Calculated properties

Crystal, Space group, Method, Remark, Result
La2Pd5Pt5, Pmmm, DFT (r2SCAN), -, real part ε1 of the complex permittivity for 633 nm light -6.7; imaginary dielectric function ε2(633 nm) 26
C26H29NO6, P1, r2SCAN+rVV10, -, electron effective mass m* along a direction tilted 9° from the reciprocal axis a* 13 m0; effective electron mass along a direction 15° from [010] 16 m0; me* (16° from c*) 40 m0
CaLa5P6, C2/m, r2SCAN+rVV10, -, D(EF) 0.62 per eV per atom
Au5CaMg4, P4/mmm, DFT (r2SCAN), -, average Bader volume per Ca atom 13.4 Å3; average Bader volume per Mg atom 5.8 Å3; average Bader volume per Au atom 30.0 Å3
MgNSn, C2/m, r2SCAN+rVV10, -, real part ε1 of the complex permittivity for 633 nm light -3.5; imaginary dielectric function ε2(633 nm) 5.8
GaNiRuZn, Pmmm, DFT (r2SCAN), -, bare conduction-electron plasma energy Ep 5.00 eV; smallest eigenvalue of the unscreened plasma frequency tensor 4.08 eV; ħω of the lowest plasmon 19.34 eV; absorptance averaged over the solar spectrum in the opaque limit 43 %; light transmittance τv of a 10 nm layer 23 %; width of the hyperbolic region 0.00 eV
NbV4Ni4P4, I4/m, DFT (r2SCAN), -, worst-axis ρ0λ 25.3 ×10⁻¹⁶ Ω m²
AgPdPt4, P4/mmm, DFT (r2SCAN), "metallic, and in good metals electrons carry most of the heat", bulk/shear modulus ratio 3.82; speed of sound (longitudinal) 4.04 km s⁻¹; speed of sound (transverse waves) 1.78 km s⁻¹; average sound velocity 2.01 km s⁻¹; ΘD 240 K; κ_min 0.68 W m⁻¹ K⁻¹
AgAu2La, Pmmn, DFT (r2SCAN), -, L* 80; CIE 1976 a* coordinate 1; CIELAB yellow-blue coordinate b* 5; chroma C* 5
Ca2Ge4Pt3Zn, P-4m2, DFT (r2SCAN), -, volume-specific absorption cross-section σ_abs/V of a small sphere in H₂O (400–700 nm) 26 μm²/μm³; volume-specific absorption cross-section σ_abs/V of a small sphere in H₂O (700–1350 nm) 6.1 μm²/μm³
Fe5MnTi6, Immm, DFT (r2SCAN), -, formation enthalpy -0.2 eV/atom
Li3Dy2ErSe6, C2/m, DFT (r2SCAN), -, mean atomic volume 23 Å^3/atom